DFT results

Calculations on Ca3AsSb (Pm-3m, #221) (-1.2% strain applied along the [110] axis) with PET-OMat-S (machine-learned potential) (remark: without LO-TO splitting) yield a top optical phonon of 309 cm⁻¹.